First-principles data

HSE06 ΔSCF on r2SCAN+rVV10 geometries predicts that a surface Zr atom (bonded to 6 O, and to F of the adsorbate; 1.3 Å below the adsorbate-free surface's top heavy atom) beside reacted HF (split into F (on Zr) and H (on O)) on clean m-ZrO2(-111) (adsorbed at an areal density of 0.75/nm²) (remark: its lab check passed, but had no case like this; other products may be lower; less sure for a transition metal in a compound) has a Zr 3d5/2 binding energy shift relative to the substrate peak of 0.14 eV.